crystal, case, method, remark, quadrupole coupling C_Q of ¹⁷O [MHz]
amorphous InGaZnO4 of low density (4.75 g/cm³), "O atom (bonded to 4 Zn at 1.84 to 2.08 Å), defect-free, quenched sample 3", LAK on r²SCAN geometries, such values missed their lab check; a learned potential made the glass, 2.24